Computed values

We ran DFT-r2SCAN on Nb2BN (Cmcm) and found that its net magnetic moment is 0.00 μB/atom.

When hexagonal ScCuSn (P63mc) is calculated with DFT-r2SCAN, the net magnetic moment is 0.00 μB/atom.